{"formula": "reaction MoO2I2(g) + 2 N2H4(g) → Mo(s) + 2 H2(g) + 2 N2(g) + 2 H2O(g) + 2 I(g)", "xc": "rev-vdW-DF2", "remark": "this method missed its lab check, putting depositions too far uphill", "electronic reaction energy [eV]": 2.41, "reaction free energy with each gas at 1 bar (200 °C) [eV]": -1.08, "reaction free energy with each gas at 1 bar (300 °C) [eV]": -1.68, "reaction free energy with each gas at 1 bar (400 °C) [eV]": -2.29}